Calculated properties

r2SCAN+rVV10 predicts that a shorted FeCAP made of (001)-oriented Pca21 Hf₀.₅Zr₀.₅O₂ and Mo(110) electrodes (8 cation planes thick, ordered alloy, bcc Mo strained to fit the film, abrupt single-domain model, polarization relative to cubic fluorite, W replacing the metal in the top electrode's first plane) (remark: not checked against measurements; such voltages were far off in lab checks, mostly with the wrong sign) has a built-in voltage (top electron barrier minus bottom, at zero displacement field) of 0.17 V.